Task: estimate the DFT (PBEsol) result for rutile TiO2 (+3.6% biaxial strain in the (001) plane).
Answer: computed energy gap 1.93 eV
When unstrained TiO2 (rutile, P42/mnm) is measured, the band gap is 3.0 eV (bulk).

Task: estimate the GW (G0W0 from PBE) result for WZ AlAs.
Answer: computed energy gap 2.38 eV
In the lab, AlAs (F-43m) shows a band gap of 2.16 eV (approximate).

Task: estimate the HSE06@PBE result for KLiTa2O6 (R3, rhombohedral) (+2.4% biaxial strain in the (0001) plane).
Answer: computed energy gap 4.47 eV

Task: estimate the HSE06@PBE result for 2H-SnS2 (-2.4% biaxial strain in the (0001) plane, other dimensions held).
Answer: computed energy gap 2.12 eV
Experiment gives unstrained SnS2 (CdI2 type, P-3m1) a band gap of 2.22 eV (single crystal, 300 K, indirect, allowed transitions, optical absorption).